First-principles data

## antifluorite Na₂Se, (110)-oriented surface, film 19.4 angstroms in thickness
DFT (PBEsol) results
calculated electronic band gap: 1.9 eV

## LuNbO₄ (lutetium niobium oxide) (P2/c), neutral Nb vacancy (V_Nb), vs. pure elements, 24 atoms/cell
MACE-MPA-0 (machine-learned potential) results
energy of formation: 16.2 eV

## GaAlN2 (P3m1), neutral Ga-on-Al antisite, under -2% of biaxial strain in the (0001) plane, 36-atom cell
DFT (PBEsol) results
calculated max. energy gap near E_F: 2.825 eV
calculated E_LUMO − E_HOMO: 2.825 eV

## YScAl₂N₄ (yttrium scandium aluminum nitride) (R-3m), C atom occupying a N lattice site (C_N) (next to 3 Al and 3 Y), 1/16 substitution
hybrid DFT (HSE06) results
remark: doubtful
net spin magnetisation per cell: 0.250 μ_B
highest spin magnetic moment among all atomic sites: 0.087 μ_B

## AgO₄I (I4₁/a), (001)-oriented surface, film 8.8 angstroms in thickness
DFT-LDA results
vacuum work function: 7.3 eV

## cubic GeTe (Fm-3m), (100)-oriented surface, film 6.0 angstroms in thickness
DFT (PBEsol) results
mean nearest-neighbor separation: 2.703 Å
distance between the top and bottom atomic planes of the slab: 3.066 Å
min. internuclear distance: 2.703 Å

## LaYNb₂O₈ (lanthanum yttrium niobium oxide) (C2), Zr atom occupying a Nb lattice site (Zr_Nb) (site 2 of 2), dopant: Zr, 25%
hybrid DFT (HSE06) results
calculated max. energy gap near E_F: 4.440 eV
calculated E_LUMO − E_HOMO: 0.331 eV
net spin magnetisation per cell: 1 μ_B
highest spin magnetic moment among all atomic sites: 0.337 μ_B

## ordered Sb₂S₁.₅Se₁.₅ (Pm)
PET-MAD-S 1.6+D3(BJ) (machine-learned potential) results
bulk modulus B_0: 22 GPa

## GaAl₆P₇ (gallium aluminum phosphide) (Cm), neutral P vacancy (V_P) (site 6 of 7), 42-atom simulation cell
DFT (PBEsol) results
calculated max. energy gap near E_F: 1.184 eV
calculated E_LUMO − E_HOMO: 0.000 eV

## Ge2AsP (Cm)
DFT-LDA results
remark: doubtful: it includes the strain energy of another functional's geometry
formation energy from the elements: 0.0 eV/atom

## Cd₂HfSiO₆ (Cm)
DFT (PBEsol) results
formation energy from the elements: -2.2 eV/atom

## SiC₂O₆ (C222)
DFT (r2SCAN) results
conduction-band effective mass: 0.58 m₀

## Mo2SeTe3 (Pmn21), sheet, 1 layer
rev-vdW-DF2 results
formation energy from the elements: -0.2 eV/atom

## stishovite (SiO2) (P42/mnm), (110) surface, 8.9 Å film
HSE06@PBE results
E_vac − E_CBM: 3.4 eV
expt.: SiO2 (phase not stated): electron affinity = 0.9 eV

## Fe (Fm-3m)
PET-OMat-S (machine-learned potential) results
aggregate compressional wave velocity V_P: 5.189 km s⁻¹
transverse sound velocity v_t of the polycrystalline aggregate: 3.335 km s⁻¹
elastic Debye temperature θ_D: 500.8 K
expt.: Fe (Im-3m): transverse speed of sound = 3240 m/s (298 K, Armco iron); Fe (cubic): longitudinal speed of sound = 5.936 km/s (0 K); Fe (phase not stated): Debye temperature = 453 K (calorimetric, average over temperature range)

## K₂NaAlF₆ (potassium sodium aluminum fluoride) (Fm-3m), neutral F vacancy (V_F), vs. pure elements, 40 atoms/cell
PBE+D3 results
remark: doubtful: it includes the strain energy of another functional's geometry
energy of formation: 6.7 eV

## HfSeTe (P3m1), nanosheet, 1L
DFT-LDA results
vacuum work function: 5.0 eV

## ordered Hf₀.₇₅Zr₀.₂₅O₂ (Pmm2), Ti atom occupying a Hf lattice site (Ti_Hf) (site 2 of 2), 1/6 substitution
MACE-MPA-0 (machine-learned potential) results
substitution energy E_sub: 1.7 eV

## NiB (nickel boride) (Pnma)
DFT (PBEsol) results
density of electronic states g(E) within roughly 0.4 eV on either side of the Fermi level: 0.407 states/eV per atom

## Al₄In₂Te₃Se₃, nanosheet
r2SCAN+D4 results
remark: doubtful
valence band maximum below the vacuum level: 5.7 eV

## CuZnO₂ (copper zinc oxide) (P3m1), (11-20)-oriented surface, film 9.6 angstroms in thickness
PBE+U results
remark: doubtful: it includes the strain energy of another functional's geometry
specific surface energy: 0.9 J m⁻²

## In2GaNAs2 (Imm2)
DFT (PBEsol) results
unit cell dimension a: 3.848 Å
lattice parameter b: 12.06 Å
lattice constant c: 5.525 Å
mass per unit volume: 6.000 g/cc
mean nearest-neighbor separation: 2.252 Å
min. internuclear distance: 2.134 Å

## PbSe (lead selenide) (Cmcm), nanosheet, thickness of 4 layers
HSEsol results
calculated electronic band gap: 1.4 eV
expt.: bulk PbSe (halite, Fm-3m): band gap = 0.26 eV (298 K)

## ZrSiC₂ (Pmc2₁)
DFT (PBE) results
mass per unit volume: 4.574 g/cc
mean nearest-neighbor separation: 1.960 Å
mean separation ⟨d⟩ between silicon and its 4 closest neighbors: 1.923 Å
mean separation ⟨d⟩ between zirconium and its 4 closest neighbors: 2.213 Å